DFT results

Compound; Space group; Case; Theory; Remark; Result
Ta2Ru3Sn; Pmmm; -; DFT-r2SCAN; -; "intraband plasma frequency 4.73 eV; vF,rms 4.58 ×10⁵ m/s; ρλ 10.9 ×10⁻¹⁶ Ω m²; ħω_p,min 1.88 eV; highest plasma frequency ωp in any direction 5.90 eV; product of bulk resistivity and mean free path (ρ0λ) along the optimal axis 6.91 ×10⁻¹⁶ Ω m²"
AlFe2; C2/m; -; r2SCAN+SOC; -; "magnetocrystalline anisotropy K 0.53 MJ/m³; E_MCA 0.063 meV per magnetic atom; magnetocrystalline anisotropy field μ₀H_A 0.86 T; magnetic hardness parameter √(K/(μ₀M_s²)) 0.52; BH_max limit 490 kJ/m³"
3R-NbS2; R3m; -; r2SCAN+rVV10; -; "u_rms of Nb along c at 298 K 0.096 Å; rms displacement of Nb perpendicular to c at 298 K 0.065 Å; u_rms of S along c at 298 K 0.090 Å; rms displacement of S perpendicular to c at 298 K 0.081 Å"
1L antimonene on an Ir (110) electrode; -; -; r2SCAN+rVV10; the sheet didn't stay whole; shift of the vacuum level caused by the 2D overlayer -0.775 eV
Al2AsP; P-4m2; -; DFT-r2SCAN; -; "highest linear electro-optical (Pockels) coefficient 1.06 pm/V; maximum n³r 23.1 pm/V; maximum electro-optic figure of merit n³r/ε (ε along the field) 2.34 pm/V"
Sr2Pt2Cd; Immm; -; DFT-r2SCAN; -; "Vzz at the Pt nucleus -25.9 ×10²¹ V/m²; EFG asymmetry parameter η at the Pt site 0.97"
Sn2Al2Ca2O9; Pbcn; Sn-on-Al antisite, in the growth limit that most favours this defect; r2SCAN with HSE06 band edges; further charges may be stable; formation energy ΔEf with the Fermi level at the center of the bandgap 0.31 eV
ZrBaN2; P4/nmm; -; HSE06+SOC; -; S (undoped, τ ∝ 1/DOS, 900 K) -1004 uV/K